Simulation summary

[DFT-PBEsol] TiTa3Nb2Ge3 (R3): calculated density = 10.45 g/cm3, average nearest-neighbor distance ⟨dNN⟩ = 2.610 Å, unit cell dimension a = 5.664 Å, c lattice constant = 17.06 Å, Nb–neighbour distance averaged over the 6 closest atoms = 2.701 Å, Ta–neighbour distance averaged over the 6 closest atoms = 2.708 Å
[hybrid DFT (HSE06)] ordered Mg0.75Hg0.25Te0.5Se0.5 (Cmm2, orthorhombic): calculated density = 4.691 g/cm3, average nearest-neighbor distance ⟨dNN⟩ = 2.659 Å, unit cell dimension a = 8.832 Å, b lattice parameter = 8.844 Å, c lattice constant = 6.224 Å, Te–neighbour distance averaged over the 4 closest atoms = 2.777 Å
[r²SCAN+rVV10] rhodium manganese nickel selenide (RhMn2NiSe8) (C2/m, monoclinic) (remark: not the ground state): calculated density = 6.307 g/cm3, average nearest-neighbor distance ⟨dNN⟩ = 2.432 Å, unit cell dimension a = 12.40 Å, b lattice parameter = 7.199 Å, c lattice constant = 5.329 Å, lattice angle β of the conventional cell = 90.06 deg
[DFT (r2SCAN)] intermetallic Zr8Ir5RhCo2 (Cm, monoclinic): calculated density = 11.14 g/cm3, average nearest-neighbor distance ⟨dNN⟩ = 2.619 Å, unit cell dimension a = 10.62 Å, b lattice parameter = 8.799 Å, c lattice constant = 8.019 Å, lattice angle β of the conventional cell = 130.5 deg
[hybrid DFT (HSE06)] Ra2SrCd6As6 (P-31m): calculated density = 6.600 g/cm3, average nearest-neighbor distance ⟨dNN⟩ = 2.858 Å, unit cell dimension a = 7.880 Å, c lattice constant = 7.784 Å, Ra–neighbour distance averaged over the 6 closest atoms = 3.352 Å, Sr–neighbour distance averaged over the 6 closest atoms = 3.310 Å
[hybrid DFT (HSE06)] ordered MgS0.8Te0.2 (I4/m, tetragonal): calculated density = 3.264 g/cm3, average nearest-neighbor distance ⟨dNN⟩ = 2.538 Å, unit cell dimension a = 8.440 Å, c lattice constant = 5.391 Å, S–neighbour distance averaged over the 6 closest atoms = 2.651 Å
[DFT (r2SCAN)] La2Cu4GeSbP2 (I212121, orthorhombic): calculated density = 7.137 g/cm3, average nearest-neighbor distance ⟨dNN⟩ = 2.578 Å, unit cell dimension a = 6.083 Å, b lattice parameter = 6.117 Å, c lattice constant = 19.72 Å, Sb–neighbour distance averaged over the 4 closest atoms = 2.661 Å
[HSE06+D3] Hf4Te3SeH4I4 (R3m, rhombohedral): calculated density = 7.958 g/cm3, average nearest-neighbor distance ⟨dNN⟩ = 2.493 Å, unit cell dimension a = 7.389 Å, c lattice constant = 22.34 Å, Te–neighbour distance averaged over the 6 closest atoms = 2.884 Å, Se–neighbour distance averaged over the 6 closest atoms = 2.718 Å
[DFT (r2SCAN)] Ca6SeS5 (C2/m, monoclinic): calculated density = 2.801 g/cm3, average nearest-neighbor distance ⟨dNN⟩ = 2.844 Å, unit cell dimension a = 7.037 Å, b lattice parameter = 12.19 Å, c lattice constant = 7.035 Å, lattice angle β of the conventional cell = 109.5 deg
[DFT (r2SCAN)] Mg2Cd2Hg4TeSe7 (I4mm): calculated density = 7.712 g/cm3, average nearest-neighbor distance ⟨dNN⟩ = 2.814 Å, unit cell dimension a = 5.688 Å, c lattice constant = 23.38 Å, Te–neighbour distance averaged over the 6 closest atoms = 2.908 Å, Se–neighbour distance averaged over the 6 closest atoms = 2.866 Å
[hybrid DFT (HSE06)] tungsten aluminum oxide (WAlO4) (P-3m1, trigonal): calculated density = 4.878 g/cm3, average nearest-neighbor distance ⟨dNN⟩ = 1.863 Å, unit cell dimension a = 5.591 Å, c lattice constant = 6.912 Å, Al–neighbour distance averaged over the 6 closest atoms = 2.343 Å; vs experiment: WAlO4 (C2/m): density = 7.69 g/cm³ (single crystal)
[DFT (r2SCAN)] Ta3V2Re6Si (Cmmm): calculated density = 16.53 g/cm3, average nearest-neighbor distance ⟨dNN⟩ = 2.657 Å, unit cell dimension a = 4.395 Å, b lattice parameter = 13.19 Å, c lattice constant = 6.204 Å, V–neighbour distance averaged over the 8 closest atoms = 2.667 Å
[DFT (r2SCAN)] ordered Zr0.75Ti0.25Pd3 (P-3m1, trigonal): calculated density = 10.57 g/cm3, average nearest-neighbor distance ⟨dNN⟩ = 2.793 Å, unit cell dimension a = 5.612 Å, c lattice constant = 9.206 Å, Ti–neighbour distance averaged over the 12 closest atoms = 2.801 Å, Zr–neighbour distance averaged over the 12 closest atoms = 2.816 Å
[DFT (r2SCAN)] ZrTi2Nb3Ni9 (P1): calculated density = 8.236 g/cm3, average nearest-neighbor distance ⟨dNN⟩ = 2.498 Å, unit cell dimension a = 5.971 Å, b lattice parameter = 5.984 Å, c lattice constant = 7.015 Å, Nb–neighbour distance averaged over the 12 closest atoms = 2.684 Å
[DFT-PBEsol] ordered Al0.5Ga0.5P0.5As0.5 (I-4m2, tetragonal): calculated density = 4.841 g/cm3, average nearest-neighbor distance ⟨dNN⟩ = 2.567 Å, unit cell dimension a = 5.173 Å, c lattice constant = 10.39 Å, Al–neighbour distance averaged over the 6 closest atoms = 2.578 Å, Ga–neighbour distance averaged over the 6 closest atoms = 2.603 Å
[DFT (r2SCAN)] calcium silver tin silicide (Ca3Ag6SnSi5) (Fmm2, orthorhombic): calculated density = 5.695 g/cm3, average nearest-neighbor distance ⟨dNN⟩ = 2.626 Å, unit cell dimension a = 6.081 Å, b lattice parameter = 18.39 Å, c lattice constant = 10.70 Å, Si–neighbour distance averaged over the 5 closest atoms = 2.547 Å